According to DFT-r2SCAN, a self-supporting film (orientation (112), thickness 3.05 nm) of tetragonal Al3Hf (space group I4/mmm, No. 139) (D0₂₂ (tI8) structure, thickness 13 atomic layers) has an optimized spacing between layers 1 and 2, counted from the top surface of 2.327 Å, an optimized spacing between layers 2 and 3, counted from the top surface of 2.353 Å and an optimized spacing between layers 3 and 4, counted from the top surface of 2.349 Å.

According to DFT-r2SCAN, a self-supporting film (orientation (11-20), thickness 0.65 nm) of hexagonal MoP (space group P-6m2, No. 187) (4 atomic layers thick, top surface covered by an ordered fluorine overlayer at 5.6 atoms nm⁻²) has an optimized spacing between layers 1 and 2, counted from the top surface of 1.596 Å, an optimized spacing between layers 2 and 3, counted from the top surface of 1.594 Å and an optimized spacing between layers 3 and 4, counted from the top surface of 1.549 Å.

At the DFT-r2SCAN level, a self-supporting film (orientation (111), thickness 3.11 nm) of cubic Ir (space group Fm-3m, No. 225) (14 atomic layers thick, top surface covered by an ordered fluorine overlayer at 7.8 atoms nm⁻²) shows an optimized spacing between layers 1 and 2, counted from the top surface of 2.162 Å, an optimized spacing between layers 2 and 3, counted from the top surface of 2.225 Å and an optimized spacing between layers 3 and 4, counted from the top surface of 2.231 Å.

According to DFT-r2SCAN, a self-supporting film (orientation (100), thickness 1.76 nm) of cubic TaN (space group Fm-3m, No. 225) (number of atomic layers N = 8) has an optimized spacing between layers 1 and 2, counted from the top surface of 2.247 Å, an optimized spacing between layers 2 and 3, counted from the top surface of 2.258 Å and an optimized spacing between layers 3 and 4, counted from the top surface of 2.268 Å.

At the DFT-r2SCAN level, a self-supporting film (orientation (100), thickness 2.98 nm) of cubic ZrN (space group Fm-3m, No. 225) (number of atomic layers N = 13) shows an optimized spacing between layers 1 and 2, counted from the top surface of 2.261 Å, an optimized spacing between layers 2 and 3, counted from the top surface of 2.296 Å and an optimized spacing between layers 3 and 4, counted from the top surface of 2.289 Å.

At the DFT-r2SCAN level, a self-supporting film (orientation (110), thickness 0.85 nm) of cubic AuAl2 (space group Fm-3m, No. 225) (number of atomic layers N = 4) shows an optimized spacing between layers 1 and 2, counted from the top surface of 2.082 Å, an optimized spacing between layers 2 and 3, counted from the top surface of 2.114 Å and an optimized spacing between layers 3 and 4, counted from the top surface of 2.082 Å.

According to DFT-r2SCAN, a free-standing 0.67 nm thick (100) film of NbP (space group I41md) (4 atomic layers, with 2.6 F atoms/nm² adsorbed in an ordered layer on the top face) has an optimized spacing between layers 1 and 2, counted from the top surface of 1.548 Å, an optimized spacing between layers 2 and 3, counted from the top surface of 1.745 Å and an optimized spacing between layers 3 and 4, counted from the top surface of 1.549 Å.

According to DFT-PBEsol, a free-standing 2.2 nm thick (111) film of Ni (space group Fm-3m) (11 atomic layers) has an optimized spacing between layers 1 and 2, counted from the top surface of 1.974 Å, an optimized spacing between layers 2 and 3, counted from the top surface of 1.997 Å and an optimized spacing between layers 3 and 4, counted from the top surface of 2.001 Å.

At the DFT-r2SCAN level, a self-supporting film (orientation (001), thickness 1.28 nm) of orthorhombic RhSi (space group Pnma, No. 62) (slab of 16 atomic layers cleaved to leave Si 0.93 Å above the underlying Rh plane on each face) shows an optimized spacing between layers 1 and 2, counted from the top surface of 0.797 Å, an optimized spacing between layers 2 and 3, counted from the top surface of 0.528 Å and an optimized spacing between layers 3 and 4, counted from the top surface of 0.958 Å.